DFT results

Q: What does r²SCAN give for CsRe6S8Br3 (P21/c)?
A: The Cs 5p electron count per atom (filled states) is 6.0, the band center ε_5p − E_VBM of occupied Cs states is -7.83 eV, the Re 5d electron count per atom (filled states) is 5.5, the band center ε_5d − E_VBM of occupied Re states is -3.14 eV, the S 3p electron count per atom (filled states) is 4.4 and the band center ε_3p − E_VBM of occupied S states is -3.21 eV.

Task: estimate the r²SCAN result for La₂Cu₃AgAs₄ (P4̄m2, tetragonal).
Answer: La 5d PDOS at EF (states/eV/La atom) 0.11, La 4f PDOS at EF (states/eV/La atom) 0.071, Cu 3d PDOS at EF (states/eV/Cu atom) 0.053, Ag 4d PDOS at EF (states/eV/Ag atom) 0.009, As 4s PDOS at EF (states/eV/As atom) 0.014 and As 4p PDOS at EF (states/eV/As atom) 0.16

Q: What does r²SCAN give for FeCu5 (C2/m)?
A: The d ln M/d ln V is 0.47 and the incompressibility K is 160 GPa.

Q: What does r2SCAN+rVV10 give for C₁₅H₁₅NO₄ (P1̄, triclinic)?
A: The calculated min. direct gap is 2.24 eV.

Task: estimate the r2SCAN+rVV10 shifted to the HSE06 gap result for Ca₂Mg(NO₃)₆·12H₂O (R3̄, rhombohedral).
Answer: RI (long-wavelength limit) 1.55, high-frequency dielectric constant 2.40, refractive index n (λ = 589 nm) 1.57, long-wavelength Δn 0.021, birefringence Δn at 589 nm 0.023 and Abbe value 48

Task: estimate the r2SCAN+rVV10 result for Cu₂GeTe₃ (copper germanium telluride) (Cc, monoclinic).
Answer: K/G 2.23, longitudinal elastic wave velocity (vl) 3.90 km s⁻¹, speed of sound (transverse waves) 2.06 km s⁻¹, Debye sound velocity vD 2.31 km s⁻¹, T_Debye 231 K and lower limit of lattice thermal conductivity 0.50 W/(m·K)

Q: What does r2SCAN+U give for MnGa₂AsO₈ (Cmmm, orthorhombic)?
A: The d ln M/d ln V is 1.00 and the incompressibility K is 202 GPa.

Q: What does HSE give for K2BiNpO6 (Fm-3m)?
A: The calculated min. direct gap is 2.05 eV, the calculated band gap including spin-orbit coupling is 1.58 eV and the calculated lowest direct energy gap with spin–orbit effects is 1.87 eV.

Q: What does r²SCAN give for BaRh₆Sb₄ (P6̄m2, hexagonal)?
A: The bulk modulus is 149 GPa.

Task: estimate the r2SCAN+rVV10 result for Ba₂GaTe₄ (P2₁/m, monoclinic).
Answer: bulk modulus 30 GPa

Q: What does r2SCAN+rVV10 give for C11H17CdCl2N3 (P-1)?
A: The calculated bandgap energy is 2.51 eV.

Task: estimate the r²SCAN result for CaMgPd2 (P4/mmm).
Answer: imaginary part of the interband dielectric function at 0.5 eV 63, imaginary part of the interband dielectric function at 0.75 eV 70, imaginary part of the interband dielectric function at 1 eV 45, imaginary part of the interband dielectric function at 1.25 eV 19, imaginary part of the interband dielectric function at 1.5 eV 11 and imaginary part of the interband dielectric function at 2 eV 8.3